{"compound": "gas-phase reaction WO2F → WO2 + F", "method": "optB88-vdW//PBE0-D3(BJ)", "reaction enthalpy at 298 K [kJ/mol]": 607.3}
{"compound": "the gas-phase reaction CH3CH(CH3)NHCCH → CH3CHNHCCH + CH3", "method": "rev-vdW-DF2//PBE0-D3(BJ)", "remark": "not checked against measurements", "reaction enthalpy at 298 K [kJ/mol]": 333.3}
{"compound": "gas-phase H2O activation by Ru(CO)4 through oxidative addition to yield RuH(OH)(CO)4", "method": "ωB97M-V//ωB97X-D3(BJ)", "remark": "this method missed its lab check on transition metals' reaction enthalpies", "reaction enthalpy at 298 K [kJ/mol]": -42.1, "Gibbs energy of reaction at 100 °C and 1 bar [kJ/mol]": 13.7, "Gibbs energy of reaction at 200 °C and 1 bar [kJ/mol]": 28.6, "Gibbs energy of reaction at 300 °C and 1 bar [kJ/mol]": 43.2, "Gibbs energy of reaction at 400 °C and 1 bar [kJ/mol]": 57.7}
{"compound": "gas-phase conversion of TiF4 to TiClF3 via protonolysis by HCl with release of HF", "method": "PW6B95-D3(BJ)//ωB97X-D3(BJ)", "remark": "the same calculation in ωB97M-V missed its lab check on transition metals' reaction enthalpies", "reaction enthalpy at 298 K [kJ/mol]": 26.0}
{"compound": "the gas-phase reaction cyclo[C(CH2CH3)(SiH3)CHCHCHCH] → cyclo[C(CHCH3)CHCHCHCH] + SiH4", "method": "r²SCAN+rVV10//PBE0-D3(BJ)", "remark": "not checked against measurements", "reaction enthalpy at 298 K [kJ/mol]": 97.7}
{"compound": "the gas-phase reaction Si(CH3)3(N(CH3)2) + cyclo[CH2SiH2CH2SiH2] → Si(CH3)3(CH2SiH2CH2SiH2N(CH3)2)", "system": "second reactant: a molecular model of a carbosilane ring of two Si; surface modeled: a low-k organosilicate", "method": "PBE0-D3(BJ)//ωB97X-D3(BJ)", "remark": "not checked against measurements", "reaction enthalpy at 298 K [kJ/mol]": -94.0}
{"compound": "gas-phase reaction Sc(OtBu)3 → Sc(OH)(OtBu)2 + Me2C=CH2", "method": "ωB97M(2)//PBE0-D3(BJ)", "remark": "not checked against measurements", "reaction enthalpy at 298 K [kJ/mol]": 72.0}
{"compound": "gas-phase conversion of ZrF4 to ZrF3I via protonolysis by HI with release of HF", "method": "PW6B95-D3(BJ)//ωB97X-D3(BJ)", "remark": "the same calculation in ωB97M-V missed its lab check on transition metals' reaction enthalpies", "reaction enthalpy at 298 K [kJ/mol]": 36.6}
{"compound": "reaction CrO2Cl2(g) + Si2H6(g) → CrO2(SiH3)Cl(g) + SiH3Cl(g)", "method": "ωB97M-V//ωB97X-D3(BJ)", "remark": "not checked against measurements; a species has a lower, rearranged form", "reaction enthalpy at 298 K [kJ/mol]": -71.6, "Gibbs energy of reaction at 100 °C and 1 bar [kJ/mol]": -77.7, "Gibbs energy of reaction at 200 °C and 1 bar [kJ/mol]": -78.9, "Gibbs energy of reaction at 300 °C and 1 bar [kJ/mol]": -79.9, "Gibbs energy of reaction at 400 °C and 1 bar [kJ/mol]": -80.9}
{"compound": "the gas-phase reaction Ta(NtBu)(OtBu)3 → Ta(NtBu)(OH)(OtBu)2 + Me2C=CH2", "method": "PBE0-D3(BJ)", "remark": "not checked against measurements", "reaction enthalpy at 298 K [kJ/mol]": 81.9, "reaction entropy at 298 K and 1 bar [J/(mol K)]": 203}
{"compound": "abstraction CoCl2(g) + H(g) → CoCl(g) + HCl(g)", "method": "PW6B95-D3(BJ)//ωB97X-D3(BJ)", "remark": "the same calculation in ωB97M-V missed its lab check on transition metals' reaction enthalpies", "reaction enthalpy at 298 K [kJ/mol]": -33.9}
{"compound": "the gas-phase reaction ScCl3 + H2O → ScCl2(OH) + HCl", "method": "PBE0-D3(BJ)", "remark": "not checked against measurements", "reaction enthalpy at 298 K [kJ/mol]": 29.3, "reaction entropy at 298 K and 1 bar [J/(mol K)]": 11}
{"compound": "gas-phase reaction TeH(nPr) → Te + C3H8", "method": "CCSD(T)//PBE0-D3(BJ)", "remark": "not checked against measurements; spin-orbit coupling is treated only roughly", "reaction enthalpy at 298 K [kJ/mol]": 70.1}
{"compound": "reaction Rh(CH2CHCH2)(CO)2(g) + Si2H6(g) → Rh(SiH3)(CO)2(g) + SiH3CH2CHCH2(g)", "method": "ωB97M-V//ωB97X-D3(BJ)", "remark": "not checked against measurements", "reaction enthalpy at 298 K [kJ/mol]": 52.2, "Gibbs energy of reaction at 100 °C and 1 bar [kJ/mol]": 37.4, "Gibbs energy of reaction at 200 °C and 1 bar [kJ/mol]": 34.0, "Gibbs energy of reaction at 300 °C and 1 bar [kJ/mol]": 30.8, "Gibbs energy of reaction at 400 °C and 1 bar [kJ/mol]": 27.6}
{"compound": "addition reaction MoO2Br2 + SiH4 → MoO(SiH3)(OH)Br2 in the gas phase", "method": "PW6B95-D3(BJ)//ωB97X-D3(BJ)", "remark": "not checked against measurements", "reaction enthalpy at 298 K [kJ/mol]": 31.1}
{"compound": "gas-phase reaction Si(iBu)Cl3 → SiHCl3 + Me2C=CH2", "method": "r²SCAN-D4//PBE0-D3(BJ)", "remark": "not checked against measurements", "reaction enthalpy at 298 K [kJ/mol]": 126.0}
{"compound": "gas-phase HI activation by W(CO)5 through oxidative addition to yield WHI(CO)5", "method": "ωB97M-V//ωB97X-D3(BJ)", "remark": "this method missed its lab check on transition metals' reaction enthalpies", "reaction enthalpy at 298 K [kJ/mol]": -149.6, "Gibbs energy of reaction at 100 °C and 1 bar [kJ/mol]": -96.8, "Gibbs energy of reaction at 200 °C and 1 bar [kJ/mol]": -82.3, "Gibbs energy of reaction at 300 °C and 1 bar [kJ/mol]": -67.8, "Gibbs energy of reaction at 400 °C and 1 bar [kJ/mol]": -53.4}
{"compound": "gas-phase reaction Ti(C5Me5)(OMe)3 + H2O → Ti(OH)(OMe)3 + C5Me5H", "method": "r²SCAN-D4//PBE0-D3(BJ)", "remark": "not checked against measurements", "reaction enthalpy at 298 K [kJ/mol]": 13.9}
{"compound": "the gas-phase abstraction Ru(PhEt)(chd) + CH3 → Ru(cyclo[C(CH2CH2)CHCHCHCHCH])(chd) + CH4", "system": "PhEt: ethylbenzene, chd: 1,3-cyclohexadiene", "method": "r²SCAN-D4//ωB97X-D3(BJ)", "remark": "the same calculation in ωB97M-V missed its lab check on transition metals' reaction enthalpies", "reaction enthalpy at 298 K [kJ/mol]": -17.5}
{"compound": "gas-phase reaction SiF3CH3 → SiF3CH2 + H", "method": "RPBE//PBE0-D3(BJ)", "remark": "not checked against measurements", "reaction enthalpy at 298 K [kJ/mol]": 408.2}
{"compound": "the gas-phase reaction WO2Br → WO2 + Br", "method": "CCSD(T)//PBE0-D3(BJ)", "remark": "not checked against measurements", "reaction enthalpy at 298 K [kJ/mol]": 389.0}
{"compound": "gas-phase protolysis CuCl + (CH3)2NNH2 → Cu(CH3N(CH3)NH) + HCl", "method": "PW6B95-D3(BJ)//ωB97X-D3(BJ)", "remark": "the same calculation in ωB97M-V missed its lab check on transition metals' reaction enthalpies", "reaction enthalpy at 298 K [kJ/mol]": 106.6}
{"compound": "gas-phase reaction AlH2(EtCp) → AlH + cyclo[C(CH2CH3)CHCH2CHCH]", "method": "rev-vdW-DF2//PBE0-D3(BJ)", "remark": "the same calculation in ωB97M-V missed its lab check", "reaction enthalpy at 298 K [kJ/mol]": 191.4}
{"compound": "gas-phase reaction AlH2(dmap) → AlH2(CH3NCH2CH(CH3)O) + CH3", "system": "dmap: 1-dimethylamino-2-propoxide", "method": "rev-vdW-DF2//PBE0-D3(BJ)", "remark": "not checked against measurements", "reaction enthalpy at 298 K [kJ/mol]": 302.8}